When a P dopant on an Al site in α-aluminum oxide [R-3c] (charge +1, spin 1/2, about C3 symmetry, nucleus: Al with 6 O at 1.84 to 1.96 Å, 3.17 Å from the atom with the most spin, mean of 3 alike) is calculated with PBEsol on HSE06 geometries (remark: this charge is never the stable one), the ²⁷Al quadrupolar coupling constant is 4.27 MHz and the Voronoi spin population of the atom is 0.002 electrons.